First-principles data

1. Sr2IrInO6 (C2/m): r²SCAN-L calculated bandgap energy 0.00 eV
2. Li2CdSiTe4 (P1, #1): SG4 calculated bandgap energy 0.96 eV
3. Y2Zn2Cu (C2/m, #12): HISS calculated bandgap energy 0.00 eV
4. Nb3Se2 (I4/mmm): PBEsol+DMFT calculated bandgap energy 0.00 eV